Simulation summary

| Formula | Symmetry | System | Theory | Remark | Result | measured |
|---|---|---|---|---|---|---|
| Pb2ZrTiO6 | I4/m | - | PBE | - | mass density 8.021 g/cc; average nearest-neighbor distance 2.137 Å; lattice parameter along the a axis 5.727 Å; c-axis length 8.199 Å; average distance from the Pb site to its 12 nearest neighbors 2.882 Å | - |
| IrCoNi2Si4 | Pm | +1.5% biaxial strain in the (001) plane | MACE-MPA-0 (machine-learned potential) | - | mean atomic volume 12.9 Å^3/atom | - |
| InSr2PO6 | P4/mmm | - | r2SCAN | - | ΔEf -2.36 eV/atom | - |
| CdHgZnS3 (cadmium mercury zinc sulfide) | P3m1 | (0001)-plane biaxial strain: -1% | PBE | - | calculated band-gap energy 0.45 eV | - |
| MnNi intermetallic | P-6m2 | - | SCAN | not the ground state; doubtful | calculated band-gap energy 0.00 eV | MnNi (L1_0, P4/mmm): band gap 0 eV (a metal, no gap) |
| Sr2LuIn intermetallic | Fm-3m | - | PBE | - | ΔEf 0.00 eV/atom | - |
| Sn2SiGeS8 | Pmmm | - | r2SCAN | - | mass density 3.855 g/cc; average nearest-neighbor distance 2.400 Å; lattice parameter along the a axis 3.562 Å; lattice constant b 8.391 Å; c-axis length 8.571 Å; first-shell ⟨d⟩ at the S site 2.478 Å | - |
| Al3GaN2P2 | Pm | - | PBE | doubtful | direction-averaged optical dielectric constant 7.930; long-wavelength index of refraction (isotropic average) 2.816 | - |